Task: estimate the r2SCAN with independent particles and G0W0's gap, where absorption reaches 1 per μm result for CaFe2O4-type strontium indate (gap: G0W0, wavelength: 589, thickness: 500) (remark: by direct transitions alone, 0.31 eV above the indirect gap).
Answer: optical absorption edge taken at α = 1 μm⁻¹ 4.26 eV

Task: estimate the r2SCAN result for Y₄TiN₅ (yttrium titanium nitride) (space group I4/mmm, no. 139).
Answer: D_calc 5.76 g/cm3, signed distance to the hull of all other phases (positive above) 120 meV/atom, cohesive energy per atom 6.35 eV per atom and electronic DOS g(EF) 0.17 per eV per atom

Q: What does r2SCAN give for the (121) facet of Na₅YO₄ (sodium yttrium oxide) (space group Immm, no. 71)?
A: The surface energy γ is 0.6 J m-2.

Task: estimate the r2SCAN+rVV10 result for the (131) facet of Hf₂CuGe₄ (hafnium copper germanide) (space group Cmcm, no. 63).
Answer: work function φ 4.4 eV

Q: What does HSE06 give for Zn₃Te₂Se (space group Cc, no. 9)?
A: The V/N is 27 Å^3/atom.

Task: estimate the HSE06 result for Ba2GeAs2 (space group P21/c).
Answer: HSE06 conduction-band complexity factor 5.2, minimum eigenvalue of the electron effective mass tensor at the HSE06 level 0.28 m0, HSE06 electron effective mass along the heaviest direction 4.02 m0, HSE06 minimum direct CB1–CB2 splitting near the CBM 0.13 eV, assured n-type complexity factor calculated with the HSE06 hybrid functional 5.2 and assured m*_DOS,e (HSE06) 1.70 m0

Q: What does r2SCAN with independent particles and HSE06's gap, at long wavelengths give for Mg₂ZnTe₃ (magnesium zinc telluride) (space group Cc, no. 9)?
A: The Δn(ω→0) in the IPA is 0.006 and the independent-particle refractive index in the long-wavelength limit is 2.41.

Q: What does r2SCAN give for Ti6Ni7 (space group R-3m)?
A: The avg. imaginary dielectric constant from band-to-band transitions (800–2500 nm) is 60.9, the volume-normalized absorption cross-section of a small spherical particle in water, averaged over λ = 700–1350 nm is 3.5 μm² per μm³ and the volume-normalized absorption cross-section of a small spherical particle in water, averaged over λ = 400–700 nm is 12.5 μm² per μm³.

Task: estimate the r2SCAN result for ZnIn₄P₄S (space group R3m, no. 160).
Answer: r2SCAN high-frequency relative permittivity 8.76

Q: What does HSE06 give for ScGaN₂ (scandium gallium nitride) (space group Pna2₁, no. 33)?
A: The calculated smallest direct band-gap energy Eg,dir is 4.57 eV, the D_calc is 4.65 g/cm3 and the signed distance to the hull of all other phases (positive above) is 186 meV/atom.

Q: What does Meep, on r2SCAN give for Zr₃Tc₂Ga intermetallic (space group P4/mmm, no. 123)?
A: The extinction ratio of the wire-grid polariser at a wavelength of 365 nm is 41.7 dB and the wire-grid transmission for the passed polarisation at 365 nm is 64 %.

Task: estimate the r2SCAN's bands fitted to HSE06's (with spin-orbit coupling) result for As2OSe2 (space group P-1).
Answer: E_CBM − E_VBM of the bands used (HSE06+SOC) 1.58 eV

Q: What does r2SCAN give for HfCo₂Si₂ (hafnium cobalt silicide) (space group I4/mmm, no. 139)?
A: The increase in Raman shift of the highest-energy Raman-allowed mode under a linear compression of 1% is 28.1 1/cm.

Task: estimate the r2SCAN result for the (110) surface of tetragonal Mo5Si3 (space group I4/mcm).
Answer: work function φ 4.8 eV

Q: What does r2SCAN+rVV10 give for the CaBe2Ge2-type GdIr₂Si₂ (101) surface?
A: The work function φ is 3.7 eV.

Q: What does r2SCAN give for the (111) facet of Nb₅AlSn₂ intermetallic (space group I4/mcm, no. 140)?
A: The work function φ is 4.1 eV.

Q: What does HSE06 give for Ga₅As₃Te₃ (space group Cm, no. 8)?
A: The calculated bandgap energy is 0.9 eV.

Q: What does Ziman's formula (on r2SCAN's electron-phonon coupling, with PBEsol's spin-orbit correction) give for Ta3Ga2 (space group P4/mbm)?
A: The temperature coefficient of the phonon-limited resistivity at room temperature (r2SCAN, with any spin-orbit correction) is 0.359 % per K.

Q: What does vdW-DF-cx give for anticotunnite cesium selenide?
A: The D_calc is 4.51 g/cm3 and the signed distance to the hull of all other phases (positive above) is -159 meV/atom.
Experiment gives Cs2Se (phase not stated) a density of 4.39 g/cm³ (pycnometric).

Task: estimate the r2SCAN+rVV10 result for the (010) facet of Ta₆Nb₅ intermetallic (space group C2/m, no. 12).
Answer: surface energy γ 2.7 J m-2

Q: What does derived from Berry phases for the Born charges (r2SCAN+U) give for ZnV3O8 (space group Iba2)?
A: The maximum principal value of the vanadium Born effective charge tensor is 6.01 e.

Task: estimate the r2SCAN result for MgMnTiS₄ (magnesium manganese titanium sulfide) (space group Imma, no. 74) (remark: the magnetic order is undecided).
Answer: largest atomic magnetic moment 4.16 μ_B, magnetization 0.42 T, unsigned degree of spin polarisation at EF 100 % and min(E_non-FM) − EFM 2 meV per magnetic atom

Q: What does r2SCAN's bands fitted to HSE06's (with spin-orbit coupling) give for Y3InSe6 (space group R3)?
A: The E_CBM − E_VBM of the bands used (HSE06+SOC) is 1.97 eV.

Q: What does r2SCAN give for Fe₃Zn₁₀ intermetallic (space group Fmm2, no. 42)?
A: The bulk elastic modulus is 105 GPa.